Compound & Symmetry & Method & Bulk modulus [GPa] \\
\hline
Ni$_{4}$Zn$_{2}$AlGe & P4/mmm, No. 123 & DFT (r2SCAN) & 177 \\
LiNbPd$_{16}$Zn$_{8}$Al$_{6}$ & Fm$\bar{3}$m, No. 225 & DFT (r2SCAN) & 160 \\
LiPtSc$_{6}$I$_{12}$ & R$\bar{3}$, No. 148 & r²SCAN+rVV10 & 25 \\
Ca$_{4}$Nb$_{2}$O$_{9}$ & P2$_{1}$/c, No. 14 & DFT (r2SCAN) & 130 \\
Hf4TaC5 & R-3m & DFT-PBEsol & 268 \\
(N2Se2S)(CF3SO3) & P21/c & r²SCAN+rVV10 & 19 \\
CsHf$_{6}$Te$_{2}$Se$_{2}$ & P4mm, No. 99 & r²SCAN+rVV10 & 49 \\
La3MnSi5 & P-62c & DFT (r2SCAN) & 86 \\
LiCd$_{2}$In$_{5}$As$_{4}$Te$_{4}$ & P$\bar{4}$2$_{1}$m, No. 113 & DFT (r2SCAN) & 42 \\
Li$_{2}$Al$_{2}$W$_{3}$TeO$_{16}$ & P1, No. 1 & DFT (r2SCAN) & 136 \\
LiGdHg7Cd7Te8Se8 & P1 & r²SCAN+rVV10 & 41 \\
Ca$_{2}$PbF$_{6}$ & P$\bar{6}$, No. 174 & DFT (r2SCAN) & 95 \\
Sc$_{2}$TeI$_{4}$ & C2/m, No. 12 & r²SCAN+rVV10 & 16 \\
Y7AlTcSi7O28 & P1 & DFT (r2SCAN) & 109 \\
NaNi$_{5}$Ge$_{3}$ & P4/mmm, No. 123 & DFT (r2SCAN) & 116 \\
HgCd$_{2}$ZnO$_{4}$ & Pc, No. 7 & DFT (r2SCAN) & 113 \\
B$_{2}$ONH & C2/m, No. 12 & r²SCAN+rVV10 & 46 \\
BaMg5Ge3 & Pnma & DFT (r2SCAN) & 50 \\
Hf$_{4}$InN & P2/m, No. 10 & DFT (r2SCAN) & 137 \\
BaSi2-type barium digermanide & - & DFT (r2SCAN) & 32 \\
Cu$_{2}$BeGeS$_{4}$ & I$\bar{4}$2m, No. 121 & r²SCAN+rVV10 & 92 \\
Mg11Zn4InS16 & I4/mmm & DFT (r2SCAN) & 83 \\
CsKC$_{4}$Bi$_{3}$Se & Pm, No. 6 & r²SCAN+rVV10 & 38 \\
Ru$_{6}$PdPt$_{6}$Cu$_{3}$Au$_{5}$ & Cm, No. 8 & DFT (r2SCAN) & 222 \\